Computed values

When alpha-SnS [Pnma] (-1.5% uniaxial strain along [010]) is calculated with DFT-LDA (remark: doubtful: it relaxed to a cell whose proportions differ from the given one's by over 8%; without LO-TO splitting), the ω_max(Γ) is 272 cm-1.
When RhAl3 [Cmcm] is calculated with PET-OMat-S (machine-learned potential), the average volume per atom is 15 Å^3/atom.